Computed values

r²SCAN+D4 gives α-TiNBr (Pmmn) an electron DOS mass of 1.26 m₀, a smallest splitting between the lowest and next conduction bands near the conduction band minimum of 1.26 eV, an effective electron mass mn* in the direction of lowest mass of 0.23 m₀, an energy of the next band above the CBM at the same k-point, relative to the CBM of 1.38 eV, a hole density-of-states effective mass of 1.16 m₀ and a minimum energy spacing between the highest and second-highest valence bands near the band edge of 0.17 eV.